DFT results

Co₃Nb₄O₁₂F₂ (space group R3̄m, No. 166) by PBE+U -> a 7.332 Å, lattice parameter c 17.89 Å
KNaTaNbO6 (space group Pmmm), -2.4% biaxial strain in the (100) plane, other dimensions held by PBEsol -> mean distance to the closest neighbouring atom 2.104 Å, shortest Ta nearest-neighbour distance 1.940 Å, maximum first-shell bond length around tantalum 1.983 Å
chalcopyrite zinc germanium arsenide (space group I4̄2d, No. 122), (001)-plane biaxial strain: +4.5%, cell clamped out of plane by PBEsol -> calculated energy band gap 0.00 eV [experiment: unstrained ZnGeAs2 (chalcopyrite, I-42d): band gap = 1.15 eV (300 K)]
GaAlP₂ (space group P3m1, No. 156), (112̄0) biaxial strain, ε = +2.4% by GFN1-xTB (tight binding) -> elastic strain energy 10.94 meV per atom, average in-plane stress (tensile positive) 3.249 GPa
fcc chromium by RPBE -> DOS near EF (about ±0.2 eV) 1.866 states/eV per atom, mean magnitude of the group velocity on the Fermi surface 3.128 10⁵ m/s, total energy with respect to the body-centered cubic phase 385.7 meV per atom
InAlBi2 (space group F-43m) by PBEsol -> cell volume per atom 34.9 Å3/atom
RhIrAl2 (space group Fm-3m) by r²SCAN -> DOS near EF (about ±0.2 eV) 0.297 states/eV per atom, mean magnitude of the group velocity on the Fermi surface 4.660 10⁵ m/s
Sr₂HfTiO₆ (space group Pmm2, No. 25), (001)-plane biaxial strain: +3%, cell clamped out of plane by PBEsol -> elastic strain energy 27.26 meV per atom, average in-plane stress (tensile positive) 10.77 GPa
sellaite (magnesium fluoride), (001) biaxial strain, ε = -1.5% by GW (G0W0@PBE) -> calculated minimum direct band gap 11.23 eV [experiment: unstrained MgF2 (P42/mnm): band gap = 12.0 eV]
Zr₂N₂ClBr, nanosheet by r²SCAN (remark: doubtful) -> electron affinity χ 4.81 eV
V₂Mo₂O₁₁ (space group R3̄m, No. 166), -1.5% [0001] uniaxial strain, lateral dimensions fixed by PBE+D3(BJ) (remark: doubtful) -> hole effective mass mh* harmonically averaged over directions 2.106 m₀
SnPtS₄, nanosheet, under an in-plane biaxial strain of +1% by PBEsol -> ionization potential (IP) 6.31 eV